DFT results

Within r2SCAN on HSE06 geometries, a tungsten-for-gallium substitution (WGa) in GaP (gallium(III) phosphide) (charge +1, spin 1, about Td symmetry, nucleus: W with 4 P at 2.36 Å, part of the defect and with the most spin) (remark: transition-metal guests' couplings missed their lab check; the orbital term is left out, and may be large; the isotropic part lacks core polarization; in a test radical the isotropic part was over 25% off the all-electron value) is found to have a ¹⁸³W anisotropic HFCC (A∥ − A$_{iso}$)/2 of 0.00 MHz.

Within HSE06 hybrid DFT, a tungsten-for-germanium substitution (WGe) in rutile germanium oxide in P4$_2$/mnm (charge +1, spin 1/2, about D2h symmetry, nucleus: W with 6 O at 1.92 to 1.94 Å, part of the defect and with the most spin) (remark: transition-metal guests' couplings missed their lab check; the orbital term is left out, and may be large; the isotropic part lacks core polarization; in a test radical the isotropic part was over 25% off the all-electron value) is found to have a ¹⁸³W anisotropic HFCC (A∥ − A$_{iso}$)/2 of -33.7 MHz.

A tungsten-for-hafnium substitution paired with a native oxygen interstitial (W$_{\mathrm{Hf}}$–O$_{\mathrm{i}}$) in ordered Hf$_{0.5}$Zr$_{0.5}$O$_2$ in Pc (polar orthorhombic phase, Hf and Zr in alternate (001) planes, charge -2, spin 1, about C1 symmetry, nucleus: W with 7 O at 1.98 to 2.28 Å, part of the defect and with the most spin) was studied in HSE06 hybrid DFT (remark: transition-metal guests' couplings missed their lab check; the orbital term is left out, and may be large; the isotropic part lacks core polarization; in a test radical the isotropic part was over 25% off the all-electron value), where its ¹⁸³W anisotropic HFCC (A∥ − A$_{iso}$)/2 equals 9.34 MHz.

Within DD-PBE0 on HSE06 geometries, a silicon-for-hafnium substitution paired with a tungsten-for-hafnium substitution (SiHf–WHf) in baddeleyite-type hafnium dioxide (charge -2, spin 1, about C1 symmetry, nucleus: W with 6 O at 2.02 to 2.24 Å, part of the defect and with the most spin) (remark: transition-metal guests' couplings missed their lab check; may be spin-contaminated; the orbital term is left out, and may be large; the isotropic part lacks core polarization) is found to have a ¹⁸³W anisotropic HFCC (A∥ − A$_{iso}$)/2 of 2.71 MHz.

A magnesium-for-zinc substitution paired with a tungsten-for-indium substitution (MgZn–WIn) in InGaZnO$_4$ (indium gallium zinc oxide) in P2/m (Ga and Zn ordered in rows, charge +2, spin 1/2, on the In site with 6 O at a mean 2.19 Å, about C1 symmetry, nucleus: W with 6 O at 1.92 to 2.04 Å, part of the defect and with the most spin) was studied in HSE06 hybrid DFT (remark: transition-metal guests' couplings missed their lab check; sensitive to the k-mesh; the orbital term is left out, and may be large; the isotropic part lacks core polarization; in a test radical the isotropic part was over 25% off the all-electron value), where its ¹⁸³W anisotropic HFCC (A∥ − A$_{iso}$)/2 equals -33.2 MHz.

Within DD-PBE0 on HSE06 geometries, a tungsten-for-silicon substitution (WSi) in beta-carborundum (3C polytype, charge 0, spin 1, about Td symmetry, nucleus: W with 4 C at 2.03 Å, part of the defect and with the most spin) (remark: transition-metal guests' couplings missed their lab check; the orbital term is left out, and may be large; the isotropic part lacks core polarization) is found to have a ¹⁸³W anisotropic HFCC (A∥ − A$_{iso}$)/2 of 0.00 MHz.